Simulation summary

When Eu4As2O [I4/mmm] is calculated with r²SCAN+rVV10, the calculated band gap is 0.00 eV.

We ran HSE06 on PdRb2H4 [P42/mnm] and found that its calculated smallest direct gap is 4.33 eV.

We ran r2SCAN on CrLi10Si3O14 [P1] and found that its theoretical density is 2.54 g/cc, its decomposition energy (negative if stable) is 6 meV atom⁻¹ and its cohesion energy is 5.13 eV atom⁻¹.

When cheremnykhite (V2Zn3Pb3TeO14) is calculated with DD-r²SCANH with spin-orbit coupling, the DD-r²SCANH Eg(min. direct) − Eg(fundamental) is 0.55 eV.

When TlSbO3 [I213] is calculated with r²SCAN+rVV10, the magnetic moment per atom is 0.00 Bohr magnetons per atom.

We ran r2SCAN on CuLiSi [Fmmm] and found that its atomic volume is 13.3 Å³ per atom.

We ran r2SCAN on AuLiCl2 [P42/mcm] and found that its atomic volume is 25.7 Å³ per atom.

We ran r2SCAN on LaTiSbO6 [P312] and found that its modulus of rigidity (G) is 57 GPa and its E is 150 GPa.